Calculated properties

IGZO (InGaZnO4) (P2/m, No. 10), Ir dopant on a Ga site, Ga/Zn row ordering, q = 0, S = 1, near-Cs symmetry / hybrid DFT (HSE06) / net spin on all the Ga atoms: 0.02 electrons / net spin on all the In atoms: 0.00 electrons / net spin on all the Ir atoms: 1.44 electrons / net spin on all the O atoms: 0.49 electrons / net spin on all the Zn atoms: 0.04 electrons
diamond cubic Si (Fd-3m), Ga on Si's site next to S on Si's site, charge 0, spin 1/2, about C3v symmetry / r2SCAN on HSE06 geometries (remark: probably depends on the cell's size) / net spin on all the Ga atoms: 0.02 electrons / net spin on all the S atoms: 0.04 electrons / net spin on all the Si atoms: 0.94 electrons
wurtzite gallium nitride (P6_3mc, No. 186), Mn–Zn defect pair (Mn_Ga–Zn_Ga), 0 charge state, S = 3/2, symmetry close to Cs / r2SCAN on HSE06 geometries / net spin on all the Ga atoms: 0.12 electrons / net spin on all the Mn atoms: 2.91 electrons / net spin on all the N atoms: -0.03 electrons / net spin on all the Zn atoms: 0.00 electrons
beta-gallium(III) oxide (C2/m, No. 12), N–Li defect pair (N_O–Li_i), charge state +1, total spin 1/2, O site with CN = 3 (avg. O–Ga 1.87 Å), point group ≈ C1 / DD-PBE0 on HSE06 geometries / net spin on all the Ga atoms: -0.01 electrons / net spin on all the Li atoms: 0.00 electrons / net spin on all the N atoms: 0.89 electrons / net spin on all the O atoms: 0.12 electrons